| Formula | System | Method | Remark | Result |
|---|---|---|---|---|
| α-cristobalite SiO2(101) with 4.9 single Si-OH groups per nm² | reaction Zr-O-H* + Hf(NMe2)4 → Zr-O-Hf(NMe2)3* + HNMe2 (next cycle's ligand exchange; following O-H* + ZrCl4 → O-ZrCl3* + HCl and then O-ZrCl3* + H2O → O-ZrCl2(OH)* + HCl and then O-ZrCl2(OH)* + H2O → O-ZrCl(OH)2* + HCl and then O-ZrCl(OH)2* + H2O → O-Zr(OH)3* + HCl; the grafted Zr is bonded to one O and one OH of the surface), 1.63 nm² supercell | HSE06-D3(BJ)//r2SCAN+rVV10 | r2SCAN+rVV10 missed its lab check on barriers; a lower path may exist | Ea from the adsorbed state 0.15 eV; ETS relative to separated reactants -1.79 eV; reverse barrier from the adsorbed products 1.01 eV; max(Ej − Ei) over all states i and later states j of the reaction path, including the desorbed state 1.41 eV |
| dimerized Si(100)-(2×1) with one terminal Si-H bond per dimer atom | etch step (*Si)2(*SiH)Si(OH) + H2O(g) + NH3(g) → (*Si)(*SiH)Si(OH)2 + *SiH + NH3(g) (H2O breaking the Si-Si back bond, with NH3 as the proton's relay), cell area 1.18 nm² | r2SCAN+rVV10 | this method missed its lab check on barriers; a higher saddle may lie on the way; the saddle covers only a later part of the step | Ea (from the adsorbed state) 1.43 eV; TS energy relative to isolated reactants 0.33 eV |